Computed values

## monoclinic HfO<sub>2</sub>, As at the Hf position (As<sub>Hf</sub>), charge 0, spin 1/2, about C1 symmetry, nucleus: O with 3 Hf at 2.13 to 2.23 Å and 1 As at 2.28 Å, 2.28 Å from the atom with the most spin
HSE06 results
remark: this charge is never the stable one
PAW-sphere p spin population of the atom: 0.105 electrons

## N diffusion in tetragonal MoSi<sub>2</sub> from the subsurface toward the Si-terminated (112) facet, the most weakly bound atom of an adsorbed layer of 4.8 N atoms/nm² (4 per cell), with the others left on the surface, from its most stable site up to 2.15 Å deep to that on the surface
rev-vdW-DF2 + harmonic transition-state theory results
remark: not checked against measurements
log10 of the rate coefficient in 1/s at 200 °C: 8.2
log10 of the rate coefficient in 1/s at 300 °C: 9.1
log10 of the rate coefficient in 1/s at 400 °C: 9.7

## gas-phase dissociation AlMe2(OMe) → AlMe2 + OCH3
PBE0-D3(BJ)//ωB97X-D3(BJ) results
remark: not checked against measurements
ΔE<sub>diss</sub>(0 K): 4.71 eV

## gas-phase reaction MoCl(NH2)4 → MoCl(NH2)3 + NH2
PBE0-D3(BJ) results
remark: not checked against measurements; a ground state's spin is unsure
BDE at 298 K: 258.1 kJ mol⁻¹
reaction entropy at 298 K and 1 bar: 173 J/(mol K)

## HfZrO4 (Pc), vacancy of O next to a vacancy of Zr, polar orthorhombic phase, Hf and Zr in alternate (001) planes, charge -1, spin 1/2, on the O site with 1 Hf and 2 Zr at a mean 2.11 Å, about C1 symmetry, nucleus: Zr with 8 O at 2.04 to 2.73 Å, 2.73 Å from the atom with the most spin
PBEsol on HSE06 geometries results
remark: this charge is never the stable one; the isotropic part is numerically unsure by about 3 MHz; the isotropic part lacks core polarization
⁹¹Zr isotropic hyperfine coupling constant: 3.63 MHz

## gaseous Zr(NEtMe)2⁺, doublet, rearranged, cation of: bis(ethylmethylamido)zirconium
ωB97X-D3(BJ) results
d<sub>min</sub>(Zr–N): 1.974 angstrom

## gas-phase dissociative electron attachment e⁻ + i-C4H10 → iBu + H⁻, parent molecule: isobutane
r²SCAN-D4//ωB97X-D3(BJ) results
remark: not checked against measurements
thermochemical onset at 0 K: 3.41 eV

## amorphous In-Ga-O with In:Ga = 1:1, O atom (bonded to 3 In and 1 Ga at 1.88 to 2.36 Å), defect-free, quenched sample 3
r²SCAN with semicore states results
remark: such values missed their lab check; a learned potential made the glass
electric quadrupole coupling constant C_Q of the O-17 nucleus: -2.17 MHz

## the gas-phase dissociation GaCl3(PH3)⁻ (in loosely held pieces) → GaCl2(PH3)⁻ (as loosely held pieces) + Cl
ωB97M-V//ωB97X-D3(BJ) results
remark: not checked against measurements
fragmentation energy at 0 K: 2.95 eV

## Σ27 (115)[1-10] symmetric tilt grain boundary in fluorite CoSi2
r2SCAN results
remark: not checked against measurements; may include another fault beside the boundary; a lower structure may exist
work of separation (W<sub>sep</sub>): 3.81 J m-2

## amorphous indium gallium zinc oxide with an atomic ratio of In:Ga:Zn = 1:1:2, O atom (neighbours Ga at 1.92 Å (which has 4 O), Zn at 1.99 Å (4 O), Zn at 2.06 Å (4 O), In at 2.28 Å (6 O); 2.36 Å from the defect) at an O vacancy holding one H (charge +1; as H on metal; the missing O was bonded to 2 Ga and 1 Zn; nearest metals Ga at 1.7 Å, Ga at 1.9 Å, Zn at 2.0 Å, In at 3.2 Å and Zn at 3.4 Å)
r2SCAN results
remark: such values missed their lab check; a learned potential made the glass
electric quadrupole coupling constant C_Q of the O-17 nucleus: 2.32 MHz
η<sub>Q</sub>: 0.25

## beta-Si<sub>3</sub>N<sub>4</sub> (0001) with 6.0 OH and 6.0 NH groups per nm², reaction O-H* + MoO2Cl2 → O-MoO2Cl* + HCl at a full inhibitor layer of bis(dimethylamino)dimethylsilane (bound by SiMe2(NMe2)2 + H* → SiC4H12N* + C2H7N; 2.0 per nm²), less one molecule per cell,, 1.50 nm² cell
r²SCAN+rVV10 results
remark: not checked against measurements; the slab has a lower form
transition-state energy relative to the separated reactants: 0.10 eV
activation barrier relative to the adsorbed state: 1.03 eV
ΔE, separated reactants → adsorbed products: -0.59 eV
reaction energy from the separated reactants to the separated products: -0.05 eV